Simulation summary

compound & case & method & remark & shift in Hf 4f7/2 binding energy from that of Hf with 4 N nearest neighbours in Hf(NEtMe)4 vapour [eV] \\
\hline
hydroxyl-terminated monoclinic HfO$_2$ ($\bar{1}$11) (terminal OH: 2.3 nm⁻², bridging OH: 2.3 nm⁻², H$_2$O: 2.3 nm⁻²) & Hf atom (bonded to 4 N, and to O of the surface) of intact adsorbed Hf(NEtMe)4, coverage 0.76 × 10¹⁴ cm⁻² & HSE06 ΔSCF on r2SCAN+rVV10 geometries & not checked against measurements; at best metastable, as a reacted form is lower; a bond of the surface opens; less sure for a transition metal in a compound & 0.07 \\